DFT results

BaCuTe<sub>3</sub>Y (space group Cmcm) / DFT (r2SCAN) / density: 5.90 g/cm³ / energy above competing phases: -32 meV/atom / cohesive energy: 4.29 eV/atom
Al<sub>3</sub>Ca<sub>2</sub>InP<sub>4</sub> (space group P3m1) / DFT (r2SCAN) / volume: 22.1 Å³ per atom
Li<sub>2</sub>O<sub>6</sub>RuSb (space group R-3) / DFT (r2SCAN) / formation energy: -1.64 eV per atom
CuF<sub>2</sub>O<sub>2</sub>Sr<sub>2</sub> (space group I4/mmm) / DFT (r2SCAN) / formation energy: -2.90 eV per atom
Au<sub>2</sub>PuSi<sub>2</sub> (space group I4/mmm) / DFT (r2SCAN) / magnetic moment: 0.00 μB per atom
Cd<sub>2</sub>OZr<sub>6</sub> (space group Fm-3m) / DFT (r2SCAN) / density: 7.26 g/cm³ / cohesive energy: 5.02 eV/atom / states at Fermi level: 0.786 per eV per atom
Ir<sub>6</sub>TmW (space group Fm-3m) / DFT (r2SCAN) / formation energy: -0.51 eV per atom
Li3GaO3 (space group C2/m) / a learned potential, which relaxed it where DFT didn't / volume, as a learned potential alone relaxes it: 9.83 Å³ per atom / formation energy, as a learned potential alone relaxes it: -2.128 eV per atom / energy above rivals, as a learned potential alone relaxes it: 136 meV per atom
SrMgTl (space group Imm2) / DFT (r2SCAN) / density: 5.71 g/cm³ / cohesive energy: 2.21 eV/atom / states at Fermi level: 0.40 per eV per atom
La3AlCl3 (space group Pm-3m), no spin / DFT (r2SCAN) / density: 4.20 g/cm³ / cohesive energy: 4.52 eV/atom / states at Fermi level: 0.227 per eV per atom
Ba<sub>2</sub>Li<sub>2</sub>OTe<sub>2</sub> (space group I4/mmm) / r2SCAN+rVV10 / volume: 27.6 Å³ per atom
Ge<sub>2</sub>HgTe<sub>2</sub>Zr<sub>2</sub> (space group I4/mmm) / DFT (r2SCAN) / magnetic moment: 0.00 μB per atom
Na<sub>2</sub>O<sub>6</sub>TcU (space group P2<sub>1</sub>/c) / DFT (r2SCAN) / formation energy: -2.47 eV per atom
K-dawsonite (potassium aluminum carbonate hydroxide) / r2SCAN+rVV10 / magnetic moment: 0.00 μB per atom
Ag<sub>3</sub>O<sub>10</sub>SrTa<sub>3</sub> (space group Fmm2) / DFT (PBE) / magnetic moment: 0.00 μB per atom
LiAcTiO4 (space group P4/nmm) / DFT (r2SCAN) / density: 6.40 g/cm³ / cohesive energy: 6.31 eV/atom